Computed values

Within r²SCAN, the YRu4B4 (1 0 1) surface in I41/acd (outermost layer B, subsurface Ru) is found to have an average surface stress (fxx + fyy)/2 (positive in tension) of 1.4 N/m.